First-principles data

According to r2SCAN+U, SnCu6O8 (space group #225) has a bulk modulus B of 149 GPa.
According to r2SCAN meta-GGA, BaSi2O5 (space group Pnma) has a bulk modulus B of 58 GPa.
According to r2SCAN+rVV10, TaTeSe (space group #164) has a bulk modulus B of 40 GPa.
At the r2SCAN+rVV10 level, MoAlHg2Mg8Te12 (space group #1) shows a bulk modulus B of 39 GPa.
According to r2SCAN meta-GGA, Cu3La4Ba8O6N6 (space group #71) has a bulk modulus B of 79 GPa.
At the r2SCAN meta-GGA level, CuLaSb2 (space group #129) shows a bulk modulus B of 70 GPa.
According to r2SCAN meta-GGA, Al3NiZr2 (space group #166) has a bulk modulus B of 131 GPa.
At the r2SCAN meta-GGA level, BeSc2CO2 (space group P63mc) shows a bulk modulus B of 171 GPa.
According to r2SCAN meta-GGA, MgBa2Li6O6 (space group #148) has a bulk modulus B of 79 GPa.
At the r2SCAN meta-GGA level, V4C3S2 (space group #164) shows a bulk modulus B of 74 GPa.
At the r2SCAN meta-GGA level, cubic double perovskite barium zinc tungstate shows a bulk modulus B of 142 GPa.
At the DFT (PBEsol) level, WTaHf2C4 (space group #59) shows a bulk modulus B of 310 GPa.